DFT results

At the r2SCAN+rVV10 with HSE06 band edges level, orthorhombic perovskite-type LaScO3(100) with a Hf(0001) overlayer shows an n-type Schottky barrier height of 1.31 eV.
According to r2SCAN+rVV10, the ε-GaSe(0001)/K3As(0001) interface has a W_sep of 0.30 J m-2, a shortest nearest-neighbor distance across the interface of 3.36 Å and an interface dipole of 1.84 eV.
According to DFT-r2SCAN, Zr3Au deposited on AlN(000-1) has an areal energy density of the interface of 1.70 J m-2.
According to r2SCAN+rVV10 with HSE06 band edges, Fm-3m MgSe(100) on Amm2 BaTiO3(100) has a VBM of MgSe relative to BaTiO3 of 1.65 eV and a CBM of MgSe relative to BaTiO3 of 0.67 eV.
At the DFT-r2SCAN level, H_i at the In0.25Ga0.75As/GaAs(001) heterointerface (1.56×10¹⁴ per cm²) shows an interface segregation energy with respect to a bulk-like site in GaAs of -0.12 eV, an interface segregation energy with respect to a bulk-like site in In0.25Ga0.75As of 0.06 eV, a partitioning energy (bulk In0.25Ga0.75As minus bulk GaAs) of -0.17 eV and a shift in band alignment of In0.25Ga0.75As with respect to GaAs of -0.02 eV.
According to r2SCAN with HSE06 band edges, Er3Si5 deposited on Cd2SeTe(110) (remark: this method failed a lab check: a barrier's change between two contacts on one III–V crystal; this method failed a lab check: a barrier's change between two nitrides or other such compounds on Si or Ge; 4f levels left out) has an n-type Schottky barrier height of -0.20 eV and a p-type Schottky barrier height of 1.30 eV.
At the r2SCAN+rVV10 level, In(101) on ZrO2(−111) (baddeleyite structure) shows a vertical distance across the interface of 2.22 Å.
At the r2SCAN+rVV10 with HSE06 band edges level, a Cu2MgSiSe4(010)/Sr2TiO4(110) junction shows a VBM of Cu2MgSiSe4 relative to Sr2TiO4 of 1.56 eV and a CBM of Cu2MgSiSe4 relative to Sr2TiO4 of 0.14 eV.
According to DFT-r2SCAN, As substituting for Si at the NiSi2(001)/Si(001) interface (1.69×10¹⁴ per cm²) (remark: an idealized interface; this method failed its lab check) has an energy with respect to the main interfacial site when replacing Si in the silicon interior of 0.24 eV, a relative energy (Si site in the 7th atomic layer of Si vs. main interface site) of 0.21 eV, a solute energy relative to the main interface site (Si site, third atomic layer on the Si side) of 0.00 eV, a relative energy (Si site in the 2nd Si atomic layer vs. main interface site) of 0.22 eV, a ΔE vs. main interface site (Si site, atomic layer 1 of Si) of 0.30 eV and an energy change on moving the impurity from the main interface site to the Si site in the bulk of NiSi2 of 0.77 eV.
According to r2SCAN+rVV10 with HSE06 band edges, a ZnSnF6(01-12)/ScAlN2(010) [wurtzite (10-10)] junction has a VBM of ZnSnF6 relative to ScAlN2 of -5.49 eV and a CBM of ZnSnF6 relative to ScAlN2 of -3.38 eV.
At the DFT-r2SCAN level, crystalline Hf on amorphous HfO2 with 2 O/nm² between them (remark: a learned potential made the glass; this method failed its lab check) shows a gate electrode EWF of 3.453 eV.
According to r2SCAN+rVV10, the Cr(100)/BaAgP(10-10) interface has a shortest nearest-neighbor distance across the interface of 2.37 Å and an interface dipole of 0.43 eV.
According to r2SCAN+rVV10, the hexagonal La(0001)/KTbS2(10-14) interface has a shortest nearest-neighbor distance across the interface of 2.90 Å and an interface dipole of 0.82 eV.
At the HSE06 + spin-orbit coupling level, the interface of InAs with In0.8125Al0.1875As0.75P0.25 (substrate: InAs(001)) shows a CBM of In0.8125Al0.1875As0.75P0.25 relative to InAs of 0.346 eV, a VBM of InAs relative to In0.8125Al0.1875As0.75P0.25 of 0.105 eV, a calculated bandgap of InAs of 0.300 eV and a calculated bandgap of In0.8125Al0.1875As0.75P0.25 of 0.751 eV.
At the r2SCAN+rVV10 with HSE06 band edges level, the MoSi2(110)/MoTe2 monolayer junction (remark: this method failed a lab check: a barrier's change between two contacts, against spectra) shows an n-type Schottky barrier height of 0.569 eV and a p-type Schottky barrier height of 0.807 eV.
According to r2SCAN+rVV10 with HSE06 band edges, Ti2O(01-11) on CaTiO3(001) (remark: this method failed a lab check: a barrier's change between two metals on one substrate) has an n-type Schottky barrier height of 0.10 eV and a p-type Schottky barrier height of 3.83 eV.
According to HSE06 + spin-orbit coupling, InAs0.6875P0.3125/InAs0.25P0.75 on GaSb(110) has a CBM of InAs0.25P0.75 relative to InAs0.6875P0.3125 of 0.102 eV, a VBM of InAs0.6875P0.3125 relative to InAs0.25P0.75 of 0.115 eV, a calculated bandgap of InAs0.6875P0.3125 of 0.421 eV and a calculated bandgap of InAs0.25P0.75 of 0.638 eV.
At the r2SCAN+rVV10 level, the Bi4Se3(0001)/hexagonal NbN(10-11) interface shows a W_sep of 2.68 J m-2, a shortest nearest-neighbor distance across the interface of 2.60 Å and a contact potential Vc of 1.77 eV.
At the a dielectric-dependent hybrid + spin-orbit coupling level, β-Al1.5In0.25Ga0.25O3/β-Al1.25Ga0.75O3 on β-Al1.25Ga0.75O3(001) shows a CBM of β-Al1.25Ga0.75O3 relative to β-Al1.5In0.25Ga0.25O3 of 0.320 eV, a calculated bandgap of β-Al1.5In0.25Ga0.25O3 of 6.400 eV and a calculated bandgap of β-Al1.25Ga0.75O3 of 6.701 eV.
According to r2SCAN+rVV10, ζ-Fe2N-type W2C(111) with a Zn(0001) overlayer has a W_sep of 2.46 J m-2, a min(W_sep, 2γ_metal) of 1.15 J m-2, a contact angle of 0 degrees and a vertical distance across the interface of 1.56 Å.
At the DFT-r2SCAN level, Au in the Ir matrix (T = 800 K) shows a free energy of grain boundary segregation of -0.674 eV, a minimum segregation energy of -1.078 eV and a change in crystal volume due to one solute atom of 2.933 Å3.
According to r2SCAN+rVV10, the WN(10-12)/Pb2ZrTiO6(110) [perovskite (100)] interface has a shortest nearest-neighbor distance across the interface of 1.93 Å and an interface dipole of 1.36 eV.
According to r2SCAN with HSE06 band edges, the a-HfO2–La3Ru interface (remark: a learned potential made the glass; doubtful) has a p-type Schottky barrier height of 4.616 eV.
At the r2SCAN+rVV10 with HSE06 band edges level, P-3m1 Ti2O(10-10) on Cmcm Ta3N5(110) (remark: this method failed a lab check: a barrier's change between two metals on one substrate) shows an n-type Schottky barrier height of 0.39 eV and a p-type Schottky barrier height of 1.84 eV.